Calculated properties

With GGA-PBEsol, we obtain for Na₂YScSe₂S₂ in No. 10 a static permittivity of 16.